DFT results

Compound  Symmetry  Case  Functional  Remark  Result
4H-SiC  -  chlorine substituting for carbon complexed with phosphorus substituting for silicon, in its lowest form at each charge  HSE06  not checked against measurements  ΔEf (q = +1, EF = E_VBM) at a hydrostatic volume change ΔV/V0 = -1.5% 247 meV; ΔEf (q = +1, EF = E_VBM) at a hydrostatic volume change ΔV/V0 = +1.5% -245 meV; change in defect formation energy at -2% biaxial strain in the (001) plane for charge state +1, with the Fermi level at the VBM 500 meV; ΔE_form (-1% strain, uniaxial stress ∥ [100], q = +1, EF at VBM, most stable orientation) 137 meV; ΔE_form (+1% strain, uniaxial stress ∥ [100], q = +1, EF at VBM, most stable orientation) -68 meV
a-InGaO (In:Ga = 1:2)  -  O atom (bonded to 1 In and 2 Ga; 3.72 Å from the defect) at interstitial H (charge +1; as a hydroxyl; nearest metals Ga at 2.3 Å, In at 2.6 Å, In at 2.6 Å, Ga at 2.7 Å and Ga at 2.7 Å)  LAK on r2SCAN geometries  such values missed their lab check; a learned potential made the glass  ¹⁷O quadrupole coupling constant (C_Q) 4.14 MHz
substitutional point defect Fe_N in an unsupported h-BN monolayer  -  -  HSE06  depends on the cell's size; a hybrid suits the metal reservoir poorly; not checked against measurements  formation energy when neutral (from bcc Fe and N2 gas) 8.81 eV
C  Fd-3m  Sn on C's site next to interstitial C, charge -2, atom: C with 3 C at 1.32 to 1.38 Å and 1 Sn at 2.46 Å, part of the defect  r2SCAN ΔSCF  such values missed their lab check; one k-point can split like atoms by about 0.3 eV  EB(C 1s) − EB(C 1s, perfect crystal) -7.29 eV; initial-state component of the carbon 1s XPS chemical shift, referenced to the defect-free host -6.86 eV; ΔEB(C 1s) due to final-state effects (vs. the pristine host) -0.43 eV